First-principles data

We ran transition-state theory on optB88-vdW//r2SCAN+rVV10 on the reaction O-H* + Y(MeCp)3 → O-Y(MeCp)2* + MeCpH (Y(MeCp)3 = tris(methylcyclopentadienyl)yttrium) at a full inhibitor layer of butanethiol (bound by BuSH + OH* → C4H9S* + H2O; 3.3 per nm²) on amorphous HfO2 surface with an OH density of 6.7 nm⁻² (1.19 nm² periodic slab, gas held at 10 Pa) (remark: not checked against measurements; a spectator ligand has slipped on or left its metal; a surface atom is drawn up, over an unknown barrier; an unconfirmed saddle; crowded by its periodic images; one patch of a glass that a learned potential made; with estimated vibrations) and found that its log10[k(250 °C)/s⁻¹] for the adsorbed precursor state reacting is -7.3.
When the reaction Si-H* + Hf(NEtMe)4 → Si-Hf(NEtMe)3* + HNEtMe (Hf(NEtMe)4 = tetrakis(ethylmethylamido)hafnium) on α-cristobalite SiO2(101) with a surface Si-H density of 4.9 nm⁻² (1.63 nm² periodic slab, gas held at 10 Pa) is calculated with transition-state theory on ωB97M-V//r2SCAN+rVV10 (remark: r2SCAN+rVV10 missed its lab check on sticking probabilities; with estimated vibrations), the log10[k(250 °C)/s⁻¹] for the adsorbed precursor state reacting is -4.8.
When the reaction TiI4 → TiI3* + I* at a full inhibitor layer of butanethiol (bound by BuSH → C4H9S* + ½ H2; 6.1 per nm²), less one molecule per cell, on bare copper(111) (1.48 nm² periodic slab, gas held at 10 Pa) is calculated with transition-state theory on optB88-vdW//r2SCAN+rVV10 (remark: not checked against measurements; an inhibitor lifts off the surface, over an unknown barrier; from a constrained structure, not a true saddle; includes a rearrangement of the surface; other bonds change too; the inhibitors move aside, over an unknown barrier; the top may be a constrained point on the way into the layer; with estimated vibrations), the log10[k(400 °C)/s⁻¹] for the adsorbed precursor state reacting is -2.5.
We ran transition-state theory on optB88-vdW//r2SCAN+rVV10 on the reaction [C4H9S]* + WOCl4 → Cl* + [C4H9S]WOCl3 at a full inhibitor layer of butanethiol (bound by BuSH → C4H9S* + ½ H2; 5.6 per nm²) on bare TiN(100) (1.78 nm² cell, gas at 10 Pa) (remark: not checked against measurements; from a constrained structure, not a true saddle; the adsorbed precursor is ionized, so this holds only at about one per cell; the reference layer relaxed to a lower form; the top may be a constrained point on the way into the layer; with estimated vibrations) and found that its log10[k(400 °C)/s⁻¹] for the adsorbed precursor state reacting is -3.3.
We ran transition-state theory on rev-vdW-DF2//r2SCAN+rVV10 on the reaction [C4H9S]* + Si2Cl6 → Cl* + [C4H9S]Si(SiCl3)Cl2 at a full inhibitor layer of butanethiol (bound by BuSH → C4H9S* + ½ H2; 6.1 per nm²) on bare W(110) (1.48 nm² cell, gas at 10 Pa) (remark: not checked against measurements; an inhibitor lifts off the surface, over an unknown barrier; from a constrained structure, not a true saddle; with estimated vibrations) and found that its log10[k(400 °C)/s⁻¹] for the adsorbed precursor state reacting is -14.4.
We ran transition-state theory on rev-vdW-DF2//r2SCAN+rVV10 on the reaction [C6H5N]* + Hf(NMe2)4 → NMe2* + [C6H5N]Hf(NMe2)3 (Hf(NMe2)4 = tetrakis(dimethylamido)hafnium) at a full inhibitor layer of aniline (bound by aniline → C6H6N* + ½ H2; 4.0 per nm²), less one molecule per cell, on O-precovered Ru(0001) (θ = 0.25 ML, hcp hollows, 2×2 structure) (1.76 nm² periodic slab, gas held at 10 Pa) (remark: not checked against measurements; the top may be a constrained point on the way into the layer; with estimated vibrations) and found that its log10[k(250 °C)/s⁻¹] for the adsorbed precursor state reacting is -15.5.